Simulation summary

At the PBE0-D3(BJ) level, gaseous ReI2 shows a Re-L bond length (L bound through I) of 2.604 Å, an IAO atomic charge at the Re center of 0.79 e and a q(Re) of the central atom from Bader analysis of 0.84 e.

At the ωB97X-D3(BJ) level, gaseous ReI2⁺ (quintet, cation of: rhenium diiodide) shows a central atom–ligand distance d(Re–I) of 2.465 Å and an I–Re–I angle of 114 °.